Within HSE06, Pt on Ga's site in wurtzite GaN (P63mc) (charge -1, spin 1, about C3v symmetry, nucleus: N with 3 Ga at 1.90 Å and 1 Pt at 2.09 Å, 2.09 Å from the atom with the most spin) is found to have a ¹⁴N isotropic hyperfine coupling constant of -0.28 MHz, a ¹⁴N anisotropic hyperfine constant b (A∥ = a + 2b) of -1.66 MHz, a C_Q(¹⁴N) of -0.48 MHz, a η_Q of 0.00, a Voronoi spin population of the atom of 0.073 electrons and a p-projected spin magnetization within the atom's PAW sphere of 0.031 electrons.

The S_N–Zr_Al center in wurtzite aluminum nitride (P63mc, no. 186) (charge 0, spin 1, about C3v symmetry, nucleus: N with 4 Al at 1.92 to 1.96 Å and 1 Zr at 2.46 Å, 2.46 Å from the atom with the most spin) was studied in HSE06, where its ¹⁴N isotropic hyperfine coupling constant equals -1.30 MHz, its ¹⁴N anisotropic hyperfine constant b (A∥ = a + 2b) equals -0.69 MHz, its C_Q(¹⁴N) equals 0.41 MHz, its η_Q equals 0.00, its Voronoi spin population of the atom equals 0.068 electrons and its PAW-sphere s spin population of the atom equals -0.001 electrons.

The point defect Ti_B in cubic boron nitride (charge -1, spin 1, about Td symmetry, nucleus: N with 3 B at 1.49 Å and 1 Ti at 1.89 Å, 1.89 Å from the atom with the most spin, mean of 4 alike) was studied in DD-PBE0 on HSE06 geometries, where its ¹⁴N isotropic hyperfine coupling constant equals -3.01 MHz, its ¹⁴N anisotropic hyperfine constant b (A∥ = a + 2b) equals -0.04 MHz, its C_Q(¹⁴N) equals -3.41 MHz and its Voronoi spin population of the atom equals 0.042 electrons.